{"formula": "Cd₆S₃SeTe₂", "sg": "C2/m", "xc": "r2SCAN", "density of states within about 0.4 eV of the Fermi level [states/eV per atom]": 0.153}
{"formula": "Ni₂NbSi₂", "sg": "Fmmm", "xc": "PBEsol+SOC", "density of states within about 0.4 eV of the Fermi level [states/eV per atom]": 0.568}
{"formula": "MnNiLaGe₂", "sg": "F222", "xc": "HISS", "density of states within about 0.4 eV of the Fermi level [states/eV per atom]": 0.248, "spin polarisation near the Fermi level [%]": 7.73, "largest spin moment on one atom [μB]": 4.284}
{"formula": "GaAl₂Ag₃Au₃Y₃", "sg": "Imm2", "case": "uniaxially strained by +2.4% along [001]", "xc": "HSE06", "density of states within about 0.4 eV of the Fermi level [states/eV per atom]": 0.305}
{"formula": "Gd2Co5IrPt4", "sg": "Immm", "xc": "PBEsol", "density of states within about 0.4 eV of the Fermi level [states/eV per atom]": 1.278, "spin polarisation near the Fermi level [%]": -44.12, "shear modulus (Hill average) [GPa]": 69.25, "Young's modulus (Hill average) [GPa]": 183.6, "highest zone-centre vibration of the computed cell [cm⁻¹]": 257.6, "largest spin moment on one atom [μB]": 6.861}
{"formula": "Pd8NiPt", "sg": "Cmmm", "xc": "optB86b-vdW+SOC", "density of states within about 0.4 eV of the Fermi level [states/eV per atom]": 1.598, "largest spin moment on one atom [μB]": 0.782, "largest orbital moment on one atom, in size [μB]": 0.118}
{"formula": "HfCoNiGa", "sg": "Imm2", "xc": "PBEsol", "density of states within about 0.4 eV of the Fermi level [states/eV per atom]": 0.797, "highest zone-centre vibration of the computed cell [cm⁻¹]": 214.8}
{"formula": "Co₄Lu₃Y", "sg": "Cm", "xc": "MS-B86bl", "density of states within about 0.4 eV of the Fermi level [states/eV per atom]": 1.068}
{"formula": "VTiC", "sg": "I-42d", "xc": "optB88-vdW", "density of states within about 0.4 eV of the Fermi level [states/eV per atom]": 0.579}
{"formula": "ZnRu₃SiGe", "sg": "I4/mmm", "xc": "rev-vdW-DF2", "density of states within about 0.4 eV of the Fermi level [states/eV per atom]": 0.600}
{"formula": "Bi₃Au₄Ca₄As", "sg": "Imm2", "xc": "PBEsol", "density of states within about 0.4 eV of the Fermi level [states/eV per atom]": 0.217}
{"formula": "IrV", "sg": "C2/m", "xc": "PBEsol", "density of states within about 0.4 eV of the Fermi level [states/eV per atom]": 1.068}
{"formula": "BaMg2Ge2", "sg": "Fmmm", "xc": "PBEsol+D3", "density of states within about 0.4 eV of the Fermi level [states/eV per atom]": 0.363}
{"formula": "InAlZnY₃", "sg": "I4/mmm", "xc": "PBEsol", "density of states within about 0.4 eV of the Fermi level [states/eV per atom]": 0.597, "shear modulus (Hill average) [GPa]": 38.32, "Young's modulus (Hill average) [GPa]": 96.72, "highest zone-centre vibration of the computed cell [cm⁻¹]": 236.1, "energy of mixing from Y3ZnAl2 and Y3ZnIn2 in the P4/mmm structure [meV/atom]": 10.12, "Poisson's ratio (Hill average)": 0.262}
{"formula": "Al₆AsP₂Sb₃", "sg": "C2/m", "xc": "HSE06", "density of states within about 0.4 eV of the Fermi level [states/eV per atom]": 0.300}
{"formula": "Ti₃ZrHf₂N₆", "sg": "C2/m", "case": "under 3 GPa pressure", "xc": "PBEsol", "density of states within about 0.4 eV of the Fermi level [states/eV per atom]": 0.375}